Simulation summary

[DFT (r2SCAN)] tetragonal Fe5 Ta1 V4 in #123: DOS at the Fermi level = 0.76 per eV per atom
[DFT (r2SCAN)] trigonal B1 Ba2 Br1 O3 in #164: electron density-of-states effective mass = 0.53 m_0, Nc at 300 K = 9.8e+18 cm⁻³, spacing of the two lowest CBs = 0.93 eV, effective mass of a hole (m*h) = 1.9 m_0, hole DOS mass mdh = 2.8 m_0, effective density of states for holes at T = 300 K = 1.2e+20 cm⁻³
[r²SCAN+rVV10] monoclinic Pb1 Rb2 S4 Zn2 in #12: first-neighbor distance r(Zn–S) = 2.27 angstrom, first-neighbor distance r(Pb–S) = 2.92 angstrom, first-neighbor distance r(Rb–S) = 3.34 angstrom
[r²SCAN+rVV10] Ca2RhP in R3m: avg. Bader vol. (Ca) = 26.9 Å³, avg. Bader vol. (Rh) = 27.7 Å³, avg. Bader vol. (P) = 24.2 Å³
[r²SCAN+rVV10] trigonal F6 Ga1 In1 Sn1 in #156: electron effective mass m* = 0.70 m_0
[r²SCAN+U shifted to the HSE06 gap] FrNiAlF6 in Imma: static refractive index n(0) = 1.51, clamped-ion dielectric permittivity ε(∞) = 2.27, refractive index n (λ = 589 nm) = 1.52, double refraction at long wavelengths = 0.007, birefringence (λ = 589 nm) = 0.008, Abbe no. = 92
[DFT (r2SCAN)] monoclinic As3 Cu1 Hf1 La1 in #11: ratio of absorption cross-section to particle volume for a small sphere suspended in water at wavelengths of 400 to 700 nm = 14 μm²/μm³, ratio of absorption cross-section to particle volume for a small sphere suspended in water at wavelengths of 700 to 1350 nm = 6.0 μm²/μm³
[r²SCAN+rVV10 shifted to the HSE06 gap] tetragonal Ag2 Be1 Si1 Te4 in #82: theoretical absorption threshold measured from the band-gap energy = 0.37 eV, direct absorption edge (α = 10 μm⁻¹) = 2.42 eV, α at 589 nm (direct transitions only) = 1.4 per μm, theoretical maximum power conversion efficiency of a 0.5 μm thick solar cell from direct absorption = 18.7 %
[DFT (r2SCAN)] Zr2Ni2AlSb in I-42d: mean net atomic charge of Zr from Bader analysis = 1.53 e, mean net atomic charge of Ni from Bader analysis = -1.75 e, mean net atomic charge of Al from Bader analysis = 1.09 e, mean net atomic charge of Sb from Bader analysis = -0.65 e
[r²SCAN+U] trigonal Cs1 F6 K1 U1 in #149: formation energy from the elements = -3.6 eV/atom
[r²SCAN+rVV10] orthorhombic Ba2 Ni1 S5 U1 in #36: DOS at the Fermi level = 0.26 per eV per atom
[r²SCAN+rVV10] monoclinic Ga1 I3 In1 Li1 in #11: formation energy from the elements = -0.7 eV/atom